Simulation summary

* bilayer of MoSSe (S-Mo-Se from the bottom) on WSe2 in AbA AcA stacking, stacking written from the bottom layer up, anion sites capitalized, lattice mismatch fully accommodated by strain: r2SCAN+rVV10 (remark: not checked against measurements) ΔE$_{tot}$ w.r.t. AbA BaB stacking 72.73 meV per unit cell, distance from the top atomic plane of the lower layer to the bottom atomic plane of the upper layer 3.746 angstrom, potential step (top vacuum minus bottom vacuum) 666.9 mV
* bilayer of WSSe (Se-W-S from the bottom) on MoSSe (Se-Mo-S from the bottom) midway between AbA BaB and AbA CbC stacking, stacking written from the bottom layer up, anion sites capitalized, lattice mismatch fully accommodated by strain: HSE06-D3(BJ) on r2SCAN+rVV10 geometries (remark: not checked against measurements; sensitive to the layer spacing, which this method didn't relax) ΔE$_{tot}$ w.r.t. AbA BaB stacking 35.37 meV per unit cell